Simulation summary

r2SCAN predicts that Sc₃GdS₆ (P2₁/m) (remark: the magnetic order is undecided) has a total magnetic moment per atom of 0.70 μB/atom.

the study of adsorption in BEEF-vdW (on RPBE's structures) predicts that the (001) surface of CuZr8N8S5 (P2/m) (slab: large) has a Bayesian error estimate σ for the adsorption energy of hydrogen (BEEF-vdW) of 0.11 eV, a standard deviation σ_BEEF of the binding energy of adsorbed OH of 0.30 eV and a BEEF-vdW error estimate for the adsorption energy of H relative to that of OH of 0.22 eV.

r2SCAN predicts that the (001) surface of MoGaAl (Amm2) has an adsorption energy of intact H₂ (r²SCAN) of -0.68 eV.

PBEsol predicts that TiTaAuB (Cmcm) has a mean atomic volume of 13.7 Å³/atom.

r2SCAN predicts that ReNb₇Ba₈K₈S₃₂ (Pm) (remark: the magnetic order is undecided) has a total magnetic moment per atom of 0.04 μB/atom.

r2SCAN+rVV10 predicts that a neutral vacant oxygen site in AuBa₃O₄ (Pmma) has a total magnetic moment difference (cell with one vacancy minus perfect cell) of 0.00 Bohr magnetons.

r2SCANh gives Cu₂₄BiAs₇S₃₂ (Cm) a density of 4.65 g/cm3 and an energy relative to competing phases of 14 meV/atom.

r2SCAN+rVV10 gives ZnSm₂BaSe₅ (I4/mcm) a mean atomic volume of 25.6 Å³/atom.

r2SCAN+rVV10 gives Ba12In3O4 (Im-3) a formation enthalpy of -1.41 eV per atom.

r2SCAN gives AlCu₆Ni₇Ge₂ (Pmmm) a total magnetic moment per atom of 0.00 μB/atom.

HSE06 gives AlBiO₃ (Pcca) a calculated smallest direct band-gap energy Eg,dir of 3.54 eV and a calculated Eg^SOC of 3.26 eV.

r2SCAN gives GaMo₂WSi₅ (C2) an energy relative to competing phases of 36 meV/atom and an electronic density of states at the Fermi level N(EF) of 0.26 per eV per atom.